First-principles data

Calculations on LaAg2InO4 (P-3m1) with DFT (PBEsol) yield a shear modulus (Hill average) of 20.91 GPa, a Young's modulus (Hill average) of 58.83 GPa, an elastic constant C11 of 132.9 GPa, an elastic constant C12 of 73.21 GPa and an elastic constant C13 of 83.03 GPa.
With PET-MAD-S 1.6 (machine-learned potential), we obtain for Sn2Au4SbBi (I4/mmm) a shear modulus (Hill average) of 10.65 GPa, a Young's modulus (Hill average) of 30.68 GPa and a Poisson's ratio (Hill average) of 0.440.
Calculations on ordered Zn0.75Hg0.25S0.25Se0.25Te0.5 (Cm) with Stillinger-Weber (force field) yield a shear modulus (Hill average) of 26.06 GPa, a Young's modulus (Hill average) of 69.28 GPa, a highest zone-centre vibration of the computed cell of 409.5 cm⁻¹, an energy of mixing from Hg4SSeTe2 and Zn4SSeTe2 in the I-42m structure of 6.057 meV/atom, a Poisson's ratio (Hill average) of 0.329 and a longitudinal speed of sound in a polycrystal of 4.102 km/s.
With DFT (PBEsol), we obtain for ordered Cd0.4Zn0.6Se0.4Te0.6 (R3m) a shear modulus (Hill average) of 19.31 GPa, a Young's modulus (Hill average) of 51.31 GPa, an elastic constant C11 of 78.97 GPa, an elastic constant C12 of 35.17 GPa and an elastic constant C13 of 32.35 GPa.
Calculations on Sc3GaN (Pm-3m) with PET-OMAD-S (machine-learned potential) yield a shear modulus (Hill average) of 83.58 GPa, a Young's modulus (Hill average) of 201.6 GPa, an elastic constant C11 of 238.6 GPa, an elastic constant C12 of 52.08 GPa, an elastic constant C44 of 77.68 GPa and a Poisson's ratio (Hill average) of 0.206.
Calculations on KSrAs (F-43m) with SevenNet-l3i5 (machine-learned potential) yield a shear modulus (Hill average) of 10.12 GPa, a Young's modulus (Hill average) of 26.51 GPa, an elastic constant C11 of 44.12 GPa, an elastic constant C12 of 12.71 GPa, an elastic constant C44 of 7.49 GPa and a Poisson's ratio (Hill average) of 0.309.
With PET-OMat-S (machine-learned potential), we obtain for Rb3AuCl2 (I4/mmm) a shear modulus (Hill average) of 6.10 GPa, a Young's modulus (Hill average) of 15.44 GPa, an elastic constant C11 of 18.95 GPa, an elastic constant C12 of 10.63 GPa, an elastic constant C13 of 3.44 GPa and an elastic constant C33 of 25.75 GPa.
With DFT (PBEsol), we obtain for ordered In0.75Ga0.25Sb (P-4m2) a shear modulus (Hill average) of 22.15 GPa, a Young's modulus (Hill average) of 57.01 GPa, an elastic constant C11 of 77.45 GPa, an elastic constant C12 of 21.24 GPa, an elastic constant C13 of 34.57 GPa and an elastic constant C33 of 65.24 GPa.
With DFT-LDA, we obtain for ordered Hg0.25Cd0.75Se0.25Te0.75 (P3m1) a shear modulus (Hill average) of 14.34 GPa, a Young's modulus (Hill average) of 39.05 GPa, an elastic constant C11 of 67.03 GPa, an elastic constant C12 of 40.27 GPa, an elastic constant C13 of 32.65 GPa and an elastic constant C33 of 78.66 GPa.
Calculations on Rb2KAt3 (P-3m1) with PET-MAD-S 1.6 (machine-learned potential) yield a shear modulus (Hill average) of 2.40 GPa, a Young's modulus (Hill average) of 6.60 GPa, an elastic constant C11 of 12.25 GPa, an elastic constant C12 of 5.47 GPa, an elastic constant C13 of 8.84 GPa and an elastic constant C33 of 10.22 GPa.
With PET-OMAD-S (machine-learned potential), we obtain for HfRh2Pd (P4/mmm) a shear modulus (Hill average) of 106.9 GPa, a Young's modulus (Hill average) of 276.0 GPa, an elastic constant C11 of 319.8 GPa, an elastic constant C12 of 165.4 GPa, an elastic constant C13 of 172.9 GPa and an elastic constant C33 of 314.6 GPa.
Calculations on ordered Hg0.25Cd0.75S0.25Te0.75 (R3m) with PET-OMat-S (machine-learned potential) yield a shear modulus (Hill average) of 13.98 GPa, a Young's modulus (Hill average) of 37.25 GPa, an elastic constant C11 of 59.00 GPa, an elastic constant C12 of 26.79 GPa, an elastic constant C13 of 24.20 GPa and an elastic constant C33 of 64.78 GPa.